DFT results

## rutile vanadium(IV) oxide, (100) facet, 9.2 Å film
PET-OMat-S (machine-learned potential) results
surface energy: 1.02 J/m2

## RuCoAl2 (space group P4/mmm), (110) surface, 8.2 Å film
DFT (PBEsol) results
work function: 4.86 eV

## orthorhombic Hf1 O8 Sn3 (space group Pmmm, no. 47)
PBE0@PBE results
calculated band gap: 4.16 eV

## trigonal As1 In2 N1 (space group P3m1, no. 156)
DFT (PBE) results
density of states within about 0.2 eV of the Fermi level: 0.199 states/eV per atom